First-principles data

With LDA (VWN), we obtain for UNTe (P4/nmm) an electronic DOS in a window of about ±0.2 eV centered on the Fermi energy of 1.733 states/eV per atom, a spin polarisation of the electronic states near the Fermi level of 96.28 % and a maximum local spin moment of 1.048 μB.

With HSE06+D3(BJ), we obtain for AuCuBi2O2S2 (P-4m2) (remark: doubtful: it includes the strain energy of another functional's geometry) a formation energy from the elements of -0.7 eV per atom.

Calculations on orthorhombic NiRuAl<sub>3</sub> (Cmcm, orthorhombic) with OFR2 (remark: doubtful: it includes the strain energy of another functional's geometry) yield a total energy with respect to the Cmmm-ordered phase of 19.43 meV per atom.

Calculations on hexagonal CsGdO<sub>2</sub> (P6<sub>3</sub>/mmc, hexagonal) with HSE06 yield a calculated energy band gap of 3.9 eV.